Simulation summary

## diffusion of the Al vacancy along the Σ9 (221)[1-10] symmetric tilt grain boundary in CsCl-type RuAl
RPBE results
remark: not checked against measurements; not relaxed in its magnetic state
ΔE<sub>seg</sub> (reference: same defect in bulk RuAl, negative = segregation favored): -1.14 eV